Calculated properties

## elementary step CH3CC* + O* → CH2CC* + OH* on W(110)
RPBE//rev-vdW-DF2 results
remark: not checked against measurements
reaction energy relative to isolated adsorbed species, without coadsorbate interactions: 1.52 eV

## NH2 adsorbed on TiN(111) with a full monolayer of O at the next N lattice sites and 1/3 ML H bonded to the O, coverage 1.08 per nm², intact
RPA@PBEsol//r2SCAN+rVV10 results
remark: not checked against measurements; an idealized termination; at best metastable, as a reacted form is lower in r2SCAN+rVV10; a bond of the surface opens
E_ads (negative for stable adsorption): -1.74 eV

## Hacac on Ir(211), Hacac: acetylacetone (enol)
detailed balance with unit sticking on r2SCAN+rVV10//rev-vdW-DF2 results
remark: the same calculation in rev-vdW-DF2 missed its lab check on binding energies
desorption rate constant at 200 °C, log10(k/s⁻¹): -9.8
desorption rate constant at 300 °C, log10(k/s⁻¹): -4.8
desorption rate constant at 400 °C, log10(k/s⁻¹): -1.4

## a-Ga-Zn-O (cation ratio Ga:Zn = 1:5), Ga atom (neighbours O at 1.87, 1.95 and 1.97 Å; H at 1.77 Å; nearest metal Zn at 2.71 Å; 1.63 Å from the defect) with the most spin in its sphere at an O vacancy holding one H (charge 0; as H on metal; the missing O was bonded to 1 Ga and 3 Zn; nearest metals Ga at 1.6 Å, Zn at 2.0 Å, Zn at 2.1 Å, Zn at 2.8 Å and Ga at 3.2 Å)
DFT (r2SCAN) results
remark: not checked against measurements; a learned potential made the glass; this method's Ga and In couplings were 30 to 70% too small in two measured radicals; the isotropic part lacks core polarization; this form is never the stable one in HSE06
⁶⁹Ga isotropic hyperfine coupling constant: 1190 MHz
⁶⁹Ga hyperfine tensor principal component with the smallest absolute value: 1136 MHz
⁶⁹Ga hyperfine principal value (intermediate in magnitude): 1142 MHz
principal ⁶⁹Ga hyperfine coupling constant of largest magnitude: 1293 MHz

## beta-Si3N4, (Ge_Si + V_N) complex, charge -2, spin 1/2, on the N site with 3 Si at a mean 1.74 Å, about Cs symmetry, nucleus: Si with 4 N at 1.72 to 1.75 Å, 5.16 Å from the atom with the most spin, mean of 2 alike
r2SCAN on HSE06 geometries results
integrated spin magnetization in the atom's Voronoi volume: 0.007 electrons

## baddeleyite (ZrO2), Hg_Zr defect, net spin 1 μB at charge +1 and 0 μB at charge 0, in a metastable form at charge +1
hybrid DFT (HSE06) results
remark: such energies were too low in their lab check
vertical optical emission energy, conduction band to defect, charge +1 before capture: 3.36 eV
vertical photoionisation energy for electron release from charge state 0: 5.20 eV

## OH⁻-induced splitting of Si(CH3)(NH2)2-NHSiH3 (SiCN model cluster) at its Si–N bond under aqueous conditions, 3 further explicit waters, etchant at 1 mol/L, an alternative to the lowest path found, associative path
r2SCAN-D4/SMD//B3LYP-D4 results
remark: this method missed its lab check; ωB97M-V's Si-N barriers are far below those from measured etch rates
Gibbs free energy barrier at 25 °C (largest rise from the reactants or any preceding minimum): 65.6 kJ/mol

## gas-phase abstraction reaction of SiCl4 with CH3 to give SiCl3 and CH3Cl
PBE0-D3(BJ)//ωB97X-D3(BJ) results
enthalpy change from reactants to products at 298 K: 95.6 kJ/mol